unsupported (-101) nanosheet comprising 8 cationic layers of m-HfO2 (P21/c), HF uptake: 3 per 35 Å² per face by r²SCAN+rVV10 (remark: not checked against measurements) => mean F–cation distance for F atoms bonded to 1 cation at the surface 2.00 Å, average Bader charge q(F) at surface sites with 1 nearest-neighbour cation -0.74 e, average bond length of 2-fold coordinated surface F 2.12 Å, average Bader charge of 2-fold coordinated surface F -0.75 e, average bond length of 3-fold coordinated surface O 2.09 Å, average Bader charge of 3-fold coordinated surface O -1.30 e
isolated slab with 5 metal-atom layers built from bulk P42/nmc Hf0.5Zr0.5O2 in the (101) orientation, indexed using lattice parameters 3.6, 3.6 and 5.2 Å, Hf planes alternating with Zr planes, 2 exchange(s) of type O → 2 F per 45 Å² on each of the two surfaces by r²SCAN+rVV10 (remark: not checked against measurements) => mean bond length of F bound to 1 cation (at the face with the higher vacuum level) 1.89 Å, mean Bader charge of F bound to 1 cation (at the face with the higher vacuum level) -0.66 e, ⟨dM–F⟩ for μ_3-F at the higher-E_vac surface 2.33 Å, mean QTAIM charge of F coordinated by 3 cations at the surface with the higher vacuum level -0.77 e, ⟨dM–O⟩ for μ_3-O at the higher-E_vac surface 2.12 Å, mean QTAIM charge of O coordinated by 3 cations at the surface with the higher vacuum level -1.29 e